First-principles data

formula & space group & theory & result & expt. \\
\hline
GaVZn₂ & P4/mmm, no. 123 & DFT-r2SCAN & theoretical band gap 0.0 eV & - \\
MnO₄Ru & I4₁md, no. 109 & r2SCAN+U & mean Bader basin volume (Mn) 6.9 Å³; mean Bader basin volume (Ru) 10.3 Å³; mean Bader basin volume (O) 10.8 Å³ & - \\
MoNi₄Ti₅ & P4/mmm, no. 123 & DFT-r2SCAN & plasma frequency 3.12 eV; rms Fermi velocity 2.44 ×10⁵ m/s; resistivity times mean free path 13.5 ×10⁻¹⁶ Ω m²; lowest plasma frequency 2.63 eV; highest plasma frequency 3.34 eV; resistivity times mean free path along best axis 11.6 ×10⁻¹⁶ Ω m² & - \\
tin(II) iodide & C2/m, no. 12 & r2SCAN+rVV10 & formation energy -0.5 eV per atom & formation enthalpy = -34.7 kcal/mol (298 K) \\
Yb2Fe12P7 & P-6 & DFT-r2SCAN & formation energy -0.5 eV per atom & - \\
AgCe₂CsS₅ & I4/mcm, no. 140 & r2SCAN+rVV10 & electron effective mass 18.00 electron masses & - \\
As₃Rb₂ & Fmmm, no. 69 & r2SCAN+rVV10 & bulk over shear modulus 2.09; longitudinal sound speed 2.65 km/s; transverse sound speed 1.44 km/s; mean sound speed 1.60 km/s; Debye temperature 147 K; minimum lattice thermal conductivity 0.29 W/(m K) & - \\
MgNpO₈Pb₂ & Cmmm, no. 65 & DFT-r2SCAN & volume 14 Å³ per atom & - \\
CsMg₄Sb₃ & P4/mmm, no. 123 & r2SCAN + spin-orbit coupling & valence spin splitting 0.00 meV; valence spin splitting coefficient α 0.00 eV Å; conduction spin splitting 0.00 meV; conduction spin splitting coefficient α 0.00 eV Å & - \\
BaLaMgRuO6 & I-4 & DFT-r2SCAN & mean spins with what they induce (Ru) 2.91 μB & - \\
CuMg2IrO6 & P21/c & DFT-r2SCAN & elastic constant (C11) 243 GPa; elastic constant (C12) 109 GPa; elastic constant (C13) 104 GPa; elastic constant (C22) 285 GPa; elastic constant (C23) 102 GPa; elastic constant (C33) 127 GPa & - \\
La6Bi3Sb2Te & C2/m & r2SCAN+rVV10 & shear modulus 32.1 GPa; Young's modulus 80.9 GPa; Poisson ratio 0.26; density 7.16 g/cm³; hydrostatic bulk modulus 56.2 GPa; universal anisotropy index 1.7 & - \\